Calculated properties

Formula & Symmetry & Theory & Remark & ε$_{∞}$ (isotropic average) & n$_{avg}$ (long-wavelength limit, mean over directions) \\
\hline
KAg3SnSe4 & P-43m & GAM & doubtful & 4.907 & 2.215 \\